Computed values

1. La4Co3Al16 in P4/mmm, #123: r2SCAN Al 3p PDOS per atom integrated over occupied states 2.0, Al 3p-band center vs. EF (occupied states) -2.96 eV
2. Hf5ZrN6 in C2/m, #12: r2SCAN reflectivity at 450 nm 85 %, reflectivity at 550 nm 93 %, reflectivity at 633 nm 95 %, reflectivity at 650 nm 95 %
3. Ag3AsO4 in P-43n: r2SCAN Vzz(Ag) 14.4 ×10²¹ V/m², asymmetry parameter η of the Ag EFG tensor 0.00, Vzz(As) 0.00 ×10²¹ V/m², Vzz(O) 11.5 ×10²¹ V/m², asymmetry parameter η of the O EFG tensor 0.00, absolute value of the nuclear quadrupole coupling constant of oxygen 7.13 MHz
4. antimony sulfide (Sb2S3) in R-3m, #166: r2SCAN+rVV10 bulk modulus B 37 GPa; vs experiment: Sb2S3 (Pnma): bulk modulus 26.9 GPa
5. YAl2Sn in P4/mmm, #123: r2SCAN average QTAIM charge of Y 1.40 e, average QTAIM charge of Al -0.18 e, average QTAIM charge of Sn -1.04 e
6. Pr2OSe2 in P2_1/c, #14: HSE06 (remark: 4f levels left out) calculated smallest valence-to-conduction band separation at the same k-point 2.95 eV
7. Ba4GeBr4 in C2/m, #12: HSE06 calculated energy gap 1.00 eV
8. CuAgZn in Imm2: r2SCAN bare Drude plasma energy 8.94 eV, minimum principal-axis bare plasma energy ħω_p,min 8.10 eV, lowest plasmon energy 10.20 eV, localized surface plasmon resonance quality factor −ε1/ε2 at 633 nm 6.0, fraction of incident sunlight absorbed by an opaque specimen 14 %, luminous transmittance T_lum for a 10 nm thin film 53 %
9. Y6ZnTe3Se2 in C2/m, #12: r2SCAN+rVV10 Vzz(Zn) 0.60 ×10²¹ V/m², asymmetry parameter η of the Zn EFG tensor 0.74, absolute value of the nuclear quadrupole coupling constant of zinc 1.78 MHz, highest pure quadrupole resonance frequency of zinc 0.492 MHz, Vzz(Se) -0.36 ×10²¹ V/m², asymmetry parameter η of the Se EFG tensor 0.77
10. Sr3Mn2ScO9 in P-3m1: r2SCAN+U volume per atom 11.8 A^3/atom
11. CrNbF6 in I4/mmm, #139: HSE06 calculated energy gap 2.49 eV
12. Zr2FeCoIr2Al2 in P-4m2, #115: r2SCAN logarithmic volume derivative of the magnetic moment 1.14, bulk modulus B 197 GPa
13. KVBrCl4 in C2/m: HSE06 calculated smallest valence-to-conduction band separation at the same k-point 2.35 eV
14. HoNiSn in Pnma: r2SCAN L* 72, CIE 1976 a* coordinate 4, b* coordinate in CIELAB colour space 1, metric chroma C*ab 4
15. NaAg2OsCl8 in P2/m, #10: r2SCAN+rVV10 net magnetic moment μ 0.00 μB/atom
16. zinc disulfide (ZnS2) in Pa-3, #205: r2SCAN shifted to the HSE06 gap static refractive index n(0) 2.63, optical dielectric constant 6.94, refractive index at 589 nm 2.79, threshold energy for direct absorption of 1 per micrometer 3.15 eV, calculated excess of the optical onset over the energy gap 0.65 eV, threshold energy for direct absorption of 10 per micrometer 3.42 eV